Simulation summary

With TASK, we obtain for W on Si's site near the interface of SiO2 on Si(001) (model 3) (1.4 Å into the amorphous SiO2 from interface 2, at a site bonded to 4 O) (remark: one site in one model; shallow levels aren't counted) a charge state of lowest formation energy with E_F at the silicon valence band edge of 1 e and a stable charge state at the Si CBM of 0.00 e.